{"compound": "NiGeO3", "space_group": "R32", "method": "DFT-r2SCAN", "formation energy [eV/atom]": -1.5}
{"compound": "Ti4RuCo4Ni", "space_group": "P4/mmm", "system": "-1.5% biaxial strain in the (001) plane", "method": "DFT-r2SCAN", "strain normal to the (001) plane [%]": 1.059}
{"compound": "Nb6AlGaC2", "space_group": "Amm2", "system": "+2% isotropic strain within the (010) plane", "method": "DFT-r2SCAN", "remark": "doubtful: the average over energy may be far from the value at the Fermi level itself, and can even change the other way", "density of states within about 0.2 eV of the Fermi level [states/eV per atom]": 0.415}
{"compound": "In2GaTeSe2", "space_group": "Cm", "system": "-3% uniaxial strain along [100], other dimensions held", "method": "HSE06+D3", "mean distance to the nearest neighbour [Å]": 2.606, "shortest distance from Te to its first shell of neighbours [Å]": 2.627, "longest distance from Te to its first shell of neighbours [Å]": 2.791}
{"compound": "NbGaF3", "space_group": "Pm-3m", "method": "r²SCAN-L", "formation energy [eV/atom]": -1.7}
{"compound": "La3Pt3Bi4", "space_group": "I-43d", "system": "+2% isotropic strain within the (001) plane", "method": "LAK", "density of states within about 0.4 eV of the Fermi level [states/eV per atom]": 0.750}
{"compound": "GaAlBAs2P", "space_group": "P1", "system": "P1 configuration, 50% heteroatomic pairs", "method": "DFT-PBEsol", "remark": "doubtful: it relaxed to a cell whose proportions differ from the given one's by over 8%", "formation energy [eV/atom]": -0.1}
{"compound": "KLiTlAs", "space_group": "R3m", "method": "DFT (LDA)", "volume [Å³/atom]": 26}